Calculated properties

When C₁₁H₁₃FN₂O₅ (space group P1̄) is calculated with r2SCAN+rVV10, the energy separation between the two highest valence bands is 0.24 eV.
We ran DFT-r2SCAN on SrMgPd₂Al (space group I4̄m2) and found that its ρ × λ (worst axis) is 17.9 ×10⁻¹⁶ Ω m².
When Mg₂Ag₃ (space group C2/m) is calculated with DFT-r2SCAN, the Vzz(Mg) is 0.33 ×10²¹ V/m², the asymmetry parameter of the electric field gradient at Mg is 0.41, the magnitude of the Mg quadrupole coupling constant is 1.59 MHz and the position of the highest-frequency peak in the magnesium NQR spectrum is 0.461 MHz.
We ran DFT-r2SCAN on CaRuRhSi2 (space group I-4m2) and found that its ρ × λ (worst axis) is 18.2 ×10⁻¹⁶ Ω m².